{"formula": "Zr4N", "sg": "Cmce", "case": "interstitial Cu", "xc": "r2SCAN", "E_b of one added Cu atom [eV]": -1.42, "volume occupied by a single inserted Cu atom [Å3]": 17.0, "change in the cell's net magnetic moment due to a single copper interstitial [Bohr magnetons]": 0.00}
{"formula": "NaGaO2", "sg": "Pbca", "case": "interstitial copper", "xc": "r2SCAN", "E_b of one added Cu atom [eV]": -3.30, "volume occupied by a single inserted Cu atom [Å3]": 17.8, "change in the cell's net magnetic moment due to a single copper interstitial [Bohr magnetons]": 0.00}
{"formula": "In3AlN4", "sg": "Cm", "case": "interstitial copper", "xc": "r2SCAN", "remark": "may include the filling of a band, with the framework broken", "E_b of one added Cu atom [eV]": -2.75}
{"formula": "Zr5C3N2", "sg": "R-3m", "case": "interstitial copper", "xc": "r2SCAN", "E_b of one added Cu atom [eV]": -5.25, "volume occupied by a single inserted Cu atom [Å3]": 14.3, "change in the cell's net magnetic moment due to a single copper interstitial [Bohr magnetons]": 0.00}
{"formula": "Zr6N", "sg": "P-31m", "case": "interstitial copper", "xc": "r2SCAN", "E_b of one added Cu atom [eV]": -1.35, "volume occupied by a single inserted Cu atom [Å3]": 16.2, "change in the cell's net magnetic moment due to a single copper interstitial [Bohr magnetons]": 0.00}
{"formula": "β′-Gd2Mo3O12", "case": "interstitial copper", "xc": "r2SCAN", "E_b of one added Cu atom [eV]": -2.15, "volume occupied by a single inserted Cu atom [Å3]": -9.5, "change in the cell's net magnetic moment due to a single copper interstitial [Bohr magnetons]": 1}
{"formula": "tetragonal WSi2", "sg": "I4/mmm", "case": "interstitial Cu", "xc": "r2SCAN", "E_b of one added Cu atom [eV]": -3.33, "volume occupied by a single inserted Cu atom [Å3]": 16.5, "change in the cell's net magnetic moment due to a single copper interstitial [Bohr magnetons]": 0.00}
{"formula": "Fe5AlSi4", "sg": "P4/mmm", "case": "interstitial copper", "xc": "r2SCAN", "remark": "with the framework broken", "E_b of one added Cu atom [eV]": -6.31}
{"formula": "Mg2TeSe", "sg": "R3m", "case": "interstitial copper", "xc": "r²SCAN+rVV10", "remark": "may include the filling of a band", "E_b of one added Cu atom [eV]": -2.25}
{"formula": "CoB", "sg": "Pnma", "case": "interstitial Cu", "xc": "r2SCAN", "remark": "with one B atom pushed out of its site, with the framework broken", "E_b of one added Cu atom [eV]": -5.28}
{"formula": "GeSi3", "sg": "P-4m2", "case": "interstitial copper", "xc": "r2SCAN", "E_b of one added Cu atom [eV]": -1.72, "volume occupied by a single inserted Cu atom [Å3]": 5.0, "change in the cell's net magnetic moment due to a single copper interstitial [Bohr magnetons]": 0.00}
{"formula": "Sr4Zr4O11", "sg": "Pm", "case": "interstitial copper", "xc": "r2SCAN", "remark": "may include the filling of a band", "E_b of one added Cu atom [eV]": -2.82}
{"formula": "Nb4O5", "sg": "P42/nmc", "case": "interstitial Cu", "xc": "r2SCAN", "remark": "may include the filling of a band", "E_b of one added Cu atom [eV]": -3.82}
{"formula": "Mg3MoO6", "sg": "R3", "case": "interstitial copper", "xc": "r2SCAN", "E_b of one added Cu atom [eV]": -2.70, "volume occupied by a single inserted Cu atom [Å3]": 9.6, "change in the cell's net magnetic moment due to a single copper interstitial [Bohr magnetons]": 1}
{"formula": "Pt13B2", "sg": "P-1", "case": "interstitial copper", "xc": "r2SCAN", "remark": "for that concentration alone, with the framework broken", "E_b of one added Cu atom [eV]": -1.85}
{"formula": "YTa2N4", "sg": "Cmcm", "case": "interstitial copper", "xc": "r2SCAN", "E_b of one added Cu atom [eV]": -2.48, "volume occupied by a single inserted Cu atom [Å3]": 9.1, "change in the cell's net magnetic moment due to a single copper interstitial [Bohr magnetons]": 0.00}
{"formula": "Ta3Si", "sg": "P42/n", "case": "interstitial Cu", "xc": "r2SCAN", "E_b of one added Cu atom [eV]": -3.25, "volume occupied by a single inserted Cu atom [Å3]": 14.6, "change in the cell's net magnetic moment due to a single copper interstitial [Bohr magnetons]": 0.00}
{"formula": "HgCdTe2", "sg": "R3m", "case": "interstitial copper", "xc": "r²SCAN+rVV10", "E_b of one added Cu atom [eV]": -1.47, "volume occupied by a single inserted Cu atom [Å3]": 17.7, "change in the cell's net magnetic moment due to a single copper interstitial [Bohr magnetons]": 0.00}
{"formula": "Ba2Sc2O5", "sg": "Pbam", "case": "interstitial copper", "xc": "r2SCAN", "E_b of one added Cu atom [eV]": -2.85, "volume occupied by a single inserted Cu atom [Å3]": 11.6, "change in the cell's net magnetic moment due to a single copper interstitial [Bohr magnetons]": 1}
{"formula": "zinc-blende GeSi", "sg": "F-43m", "case": "interstitial copper", "xc": "r2SCAN", "remark": "may include the filling of a band", "E_b of one added Cu atom [eV]": -1.92}
{"formula": "KNdO2", "sg": "R-3m", "case": "interstitial copper", "xc": "r2SCAN", "remark": "in a cell of 12 atoms", "E_b of one added Cu atom [eV]": -3.49, "volume occupied by a single inserted Cu atom [Å3]": 19.7}
{"formula": "HoNi2Al5", "sg": "Immm", "case": "interstitial copper", "xc": "r2SCAN", "remark": "4f moments left out", "E_b of one added Cu atom [eV]": -1.15, "volume occupied by a single inserted Cu atom [Å3]": 13.3, "change in the cell's net magnetic moment due to a single copper interstitial [Bohr magnetons]": 0.00}
{"formula": "Mg2As2O7·2H2O", "sg": "P21/c", "case": "interstitial copper", "xc": "r2SCAN", "remark": "may include the filling of a band, with the framework broken", "E_b of one added Cu atom [eV]": -3.28}
{"formula": "Zr3TiN4", "sg": "R-3m", "case": "interstitial copper", "xc": "r2SCAN", "E_b of one added Cu atom [eV]": -5.44, "volume occupied by a single inserted Cu atom [Å3]": 17.1, "change in the cell's net magnetic moment due to a single copper interstitial [Bohr magnetons]": 0.00}
{"formula": "Nd3SbTe2", "sg": "Immm", "case": "interstitial Cu", "xc": "r²SCAN+rVV10", "remark": "4f moments left out", "E_b of one added Cu atom [eV]": -1.14, "volume occupied by a single inserted Cu atom [Å3]": 7.6, "change in the cell's net magnetic moment due to a single copper interstitial [Bohr magnetons]": 0.00}
{"formula": "Co7Ni3", "sg": "Amm2", "case": "interstitial copper", "xc": "r2SCAN", "remark": "with one Co atom pushed out of its site, with the framework broken", "E_b of one added Cu atom [eV]": -4.16}
{"formula": "scheelite-type YVO4", "case": "interstitial copper", "xc": "r2SCAN", "E_b of one added Cu atom [eV]": -2.98, "volume occupied by a single inserted Cu atom [Å3]": 10.0, "change in the cell's net magnetic moment due to a single copper interstitial [Bohr magnetons]": 1}
{"formula": "B-type Dy2O3", "case": "interstitial copper", "xc": "r2SCAN", "remark": "4f moments left out", "E_b of one added Cu atom [eV]": -4.25, "volume occupied by a single inserted Cu atom [Å3]": 10.7, "change in the cell's net magnetic moment due to a single copper interstitial [Bohr magnetons]": 1}
{"formula": "Pt5Te4", "sg": "P21/c", "case": "interstitial copper", "xc": "r2SCAN", "E_b of one added Cu atom [eV]": -0.87, "volume occupied by a single inserted Cu atom [Å3]": 9.0, "change in the cell's net magnetic moment due to a single copper interstitial [Bohr magnetons]": 0.00}
{"formula": "Hg2SnSiP4", "sg": "I-4", "case": "interstitial copper", "xc": "r2SCAN", "remark": "sensitive to the k-mesh, may include the filling of a band", "E_b of one added Cu atom [eV]": -1.58}
{"formula": "HfZr2N4", "sg": "Cmcm", "case": "interstitial copper", "xc": "r2SCAN", "remark": "may include the filling of a band", "E_b of one added Cu atom [eV]": -1.27}
{"formula": "Cd2Zn2Te3Se", "sg": "C2", "case": "interstitial copper", "xc": "r²SCAN+rVV10", "remark": "may include the filling of a band", "E_b of one added Cu atom [eV]": -2.32}